Calculated properties

reaction MoCp2Cl2(g) + 2/3 BH3(g) → Mo(s) + 2 CpH(g) + 2/3 BCl3(g); ωB97M-V with measured sublimation enthalpies (remark: this method missed its lab check); ΔrH(298 K) -1.08 eV
amorphous SiO2 surface with 1.4 free OH/nm², etch step (*O)SiF3 + HF(g) + NH3(g) → *OH + NH3(g) + SiF4(g) (HF breaking the last Si-O back bond, with NH3 as the proton's relay; once the site has reacted with 2 HF), Si center with bond distances of 1.56, 1.57 and 1.58 Å to F and 1.59 Å to O before reaction, 1.59 Å bond cleaved, 1.45 nm² simulation cell; HSE06-D3(BJ)//r2SCAN+rVV10 with a ωB97M-V cluster correction (remark: r2SCAN+rVV10 missed its lab check on barriers; a barrierless path may exist; a higher saddle may lie on the way; one patch of a glass that a learned potential made; one site of one small amorphous model; the product is barely a minimum; the saddle covers only a later part of the step; the saddle covers only part of the step; the surface is metastable, as it has a lower form); energy barrier for the back reaction from the adsorbed product complex 0.01 eV
pristine Cu(100), ordered monolayer of the sulfonic acid C4H10O3S (R-SO3H → RSO3* + ½ H2, R = butyl), coverage 4.51 molecules nm⁻², 2 per surface cell; optB88-vdW on rev-vdW-DF2 geometries (remark: not checked against measurements; noisy by about 0.05 eV); work function of the bare surface 4.83 eV
atom of manganese replacing aluminum at the coincidence interface joining the (111) face of Al3Sc to the (0001) face of titanium, on the Al site 3.6 Å from the interface, 1 solute atom per 0.87 nm², 1:4 surface cell match, 0° rotation, Ti strained by -1.6% and -1.6%; DFT-r2SCAN (remark: not checked against measurements; an idealized interface, with no sites tried inside the Ti); impurity segregation energy with respect to a substitutional lattice site in bulk Al3Sc (negative if bound) 0.08 eV
[Ge(C2H4NO2)(OH)4]⁻ + C2H5NO2 = [Ge(C2H4NO2)2(OH)3]⁻ + H2O (aqueous), ligand, in any protonation state: glycinate; r2SCAN-D4/SMD//B3LYP-D4 with no outer waters (remark: not checked against measurements, and ωB97M-V/SMD's mean absolute error on binding constants is 9.3 log units); common logarithm of the reaction equilibrium constant at 25 °C -0.3
H-covered Si(001)-2×1, those unreacted Si-H bonds that were held in place (14 per cell) around the step BH3(g) + H* → BH2* + H2(g) (at a surface Ge atom next to Ge), 2.4 nm² cell; finite-field PBEsol (remark: not checked against measurements; the product may have lower forms; each bond is taken as a local mode); total infrared stretching intensity after the reaction step, polarised perpendicular to the surface 162 km/mol
reaction Ni(CH2CHCH2)(Cp)* → Ni(CH2CHCH)(Cp)* + H* on Ni-terminated δ-Ni2Si(100) (axes b < a < c) precovered with 13.4 Si per nm², in-plane cell area 1.05 nm²; r2SCAN+rVV10//rev-vdW-DF2 (remark: the same calculation in rev-vdW-DF2 missed its lab check on clean surfaces' barriers; the surface itself rearranges); barrier height from the adsorbed reactant to the transition state 1.51 eV; transition-state energy referenced to the vapor-phase reactant -1.08 eV
thermal ALD of TiN on N/Ti-terminated TiN(100) from Ti(N(CH3)2)3Cp, then NH3, doses: 10 Pa for 2 s then 100 Pa for 10 s, with 5 s purges; a mean-field microkinetic model on optB88-vdW//rev-vdW-DF2 (worse than guessing on published processes) (remark: this model missed its lab check; the model lacks some of a nitride's states, so a lack of growth may be false; growth from the precursor alone may be false; the model has no sink for the precursor's carbon, so any that stays limits growth; no growth of TiN; that may be false, as this functional puts deposition too far uphill); net GPC (N, 100 °C) 0.00 atoms/nm²; net GPC (Ti, 100 °C) 0.00 atoms/nm²; net GPC (N, 200 °C) 0.00 atoms/nm²; net GPC (Ti, 200 °C) 0.00 atoms/nm²
polar orthorhombic (Pca21) HfO2 with La on 6.25% of the cation sites and compensating vacancies on 1.56% of the O sites, (001) film at +1% biaxial strain, one quasi-random Hf30La2O63 cell; r2SCAN+rVV10; mean anion polar displacement (fluorite reference) 0.266 Å
Nb4N3 (I4/mmm), Ge migration by the vacancy mechanism, on Nb's site, paired with a vacancy of Nb; DFT-r2SCAN (remark: this method missed its lab check); Q at fixed vacancy concentration 3.20 eV
SiHCl3(ad) → SiHCl2(ad) + Cl(ad) on RuSi(110) (CsCl prototype, Ru/Si-terminated) with CO precoverage 6.2 nm⁻², in-plane cell area 0.97 nm²; harmonic transition-state theory on RPBE//rev-vdW-DF2 (remark: the surface itself rearranges; DFT didn't follow the whole path); log10(k_rev/s⁻¹) at 300 °C, per site at unit coverages -6.2
2H-aluminum nitride, Cr replacing Al, charge +1, spin 1, about C3v symmetry, nucleus: Al with 4 N at 1.88 to 1.93 Å, 3.13 Å from the atom with the most spin, mean of 6 alike; PBEsol on HSE06 geometries (remark: the isotropic part lacks core polarization); ²⁷Al isotropic hyperfine coupling constant 9.14 MHz; ²⁷Al anisotropic hyperfine constant b (A∥ = a + 2b) 0.99 MHz
InAlP2 (P-4m2), interstitial N, with the pure elements as reservoirs; r2SCAN with HSE06 band edges (remark: a lower state may be missing; not checked against measurements); defect formation energy at mid-gap 1.68 eV; lowest-formation-energy charge state at midgap -1 e
amorphous Ga2O3, O atom (neighbours Ga at 1.78 Å (which has 4 O), Ga at 1.81 Å (4 O); 3.04 Å from the defect) at an O vacancy with one H 2.5 Å away (charge -1; as H on metal; the missing O was bonded to 3 Ga; the metals nearest to the vacant site are Ga at 1.1 Å, Ga at 1.6 Å, Ga at 2.5 Å, Ga at 3.1 Å and Ga at 3.4 Å); DFT-r2SCAN (remark: not checked against measurements; a learned potential made the glass; metals trap two of the electrons; without the cell's charged background, about 0.2 eV higher per unit of positive charge; with the core hole its sign may differ); initial-state contribution to the O 1s binding energy shift from the average over O atoms in the defect-free film -0.77 eV; initial-state O 1s core-level shift (CLS) from the same atom's binding energy in the pristine structure -0.80 eV
Pbca ZrO2 doped with 3.12% Mg on the cation sublattice, with 1.56% charge-compensating plus 1.56% uncompensated vacancies on the O sublattice, stress-free, Zr31MgO62 SQS supercell, one configuration; DFT-r2SCAN (remark: not checked against measurements); E − E_Pca2_1 -5.9 meV per formula unit
wurtzite GaN (P63mc), As on N's site next to Be on Ga's site, charge -1; DFT-r2SCAN (remark: such values missed their lab check); mean initial-state N 1s binding energy shift of 3 atoms at 2.2 Å from the defect centre, relative to the pristine crystal -0.84 eV; initial-state N 1s core-level binding energy shift relative to the pristine crystal for an atom 3.2 Å from the defect center -0.55 eV
SiHCl2 adsorbed on Si-terminated Mo3Si(110) precovered with 17.7 Mo per nm², in-plane cell area 1.35 nm²; r2SCAN+rVV10//rev-vdW-DF2 (remark: the same calculation in rev-vdW-DF2 missed its lab check on clean surfaces; an adsorbed state may be short-lived); formation energy w.r.t. HCl(g) + SiH4(g) + H2(g) -4.54 eV; adsorption energy difference from the bare surface (positive if weaker) -1.64 eV
substitutional Mg on Ni sites at the (011) twin boundary of MnP-type NiSi, A = 0.66 nm² per solute; DFT-PBEsol (remark: not checked against measurements); solute binding energy at the most stable site relative to a substitutional site in bulk NiSi, negative if bound -0.79 eV
amorphous HfO2 surface with OH at an areal density of 6.7 nm⁻², C atom (bonded to 3 H and C; one of 2 alike) of intact adsorbed acetylacetone (enol), coverage = 0.84/nm2; r2SCAN ΔSCF on r2SCAN+rVV10 geometries (remark: not checked against measurements; one small patch, and a learned potential made the glass); C 1s core-level shift relative to C bonded to 3 H and C in gas-phase Hacac, averaged over 2 such atoms -1.09 eV; initial-state part of the C 1s shift (relative to C bonded to 3 H and C in gaseous Hacac, a mean over 2 such atoms) 0.13 eV; final-state (screening) part of the C 1s shift (relative to C bonded to 3 H and C in gaseous Hacac, a mean over 2 such atoms) -1.22 eV
titanium monosilicide (Pnma, No. 62), solute Au atoms, Δμi ≤ 0 and vacancy E_f ≥ 0 as the only bounds on the rich limits, no limits from other compounds; RPBE on r2SCAN geometries (remark: not checked against measurements); equilibrium interstitial diffusion activation energy Q in the Ti-rich limit, measured from its lowest-energy site 6.10 eV; equilibrium interstitial diffusion activation energy Q in the Si-rich limit, measured from its lowest-energy site 4.62 eV
diamond (carbon), Rh substitutional, charge -1, atom: Rh with 10 C at 1.82 to 2.56 Å, part of the defect; HSE06 ΔSCF on r2SCAN geometries (remark: such values missed their lab check, which had only other elements; the ground state's spin is unsure; one k-point can split like atoms by about 0.3 eV); Rh 3d XPS chemical shift vs. Rh on the C site (q = +1) -3.89 eV
oxygen interstitial (O_i) in amorphous Ga-Zn oxide with Ga:Zn = 1:2, site that relaxes to a peroxide ion in charge state 0, with one O bonded to two Ga at 1.94 and 1.94 Å and the second O to two Zn at 2.05 and 2.06 Å, EF = E_CBM, μ referenced to ½O2; DD-PBE0 (remark: a learned potential made the glass; not checked against measurements, and a related check on crystals missed; one site in one model); energy required to form the defect in charge state 0 1.04 eV
monoclinic ZrO2 (P21/c), Ge on Zr's site next to Sc on Zr's site, charge 0, spin 1/2, about C1 symmetry, nucleus: Sc with 6 O at 2.05 to 2.28 Å, part of the defect, 2.85 Å from the atom with the most spin; DFT-HSE06 (remark: transition-metal guests' couplings missed their lab check; a lower, rearranged state exists); ⁴⁵Sc hyperfine tensor eigenvalue closest to zero -0.56 MHz; intermediate-magnitude principal value of the ⁴⁵Sc hyperfine tensor -0.71 MHz; largest-magnitude principal ⁴⁵Sc HFCC 3.50 MHz; core contribution to the ⁴⁵Sc Fermi contact term -0.08 MHz
gaseous CH2=C=CH2, name: allene; G0W0@ωB97X-D3(BJ)//ωB97X-D3(BJ); IE of occupied level 1, numbered from the top with degenerate levels merged 10.3 eV; IE of occupied level 2, numbered from the top with degenerate levels merged 15.5 eV; IE of occupied level 3, numbered from the top with degenerate levels merged 15.7 eV; IE of occupied level 4, numbered from the top with degenerate levels merged 17.8 eV